Compound, Symmetry, Method, Remark, Formation energy [eV/atom]
Ta₃V₇Si₆ (tantalum vanadium silicide), No. 189, PET-MAD-S 1.6 (machine-learned potential), -, -0.62
CaCdMo₂O₈ (calcium cadmium molybdenum oxide), No. 82, DFT-PBEsol, -, -2.18
CdMnTe2, R3m, DFT-r2SCAN, not the ground state; doubtful: it includes the strain energy of another functional's geometry, -0.55
intermetallic Pt₄AgLiIn₂, No. 123, PW91, doubtful: it includes the strain energy of another functional's geometry, -0.39
Ba₂SbTaO₆, No. 148, DFT-PBEsol, -, -2.59
Mn₆InGeC₂, No. 123, DFT-PBE, -, -0.08
intermetallic CoCu₃Al₃, No. 44, TPSS, doubtful: it includes the strain energy of another functional's geometry, -0.19
La2YCu3O6, C2/m, DFT-PBEsol, -, -2.35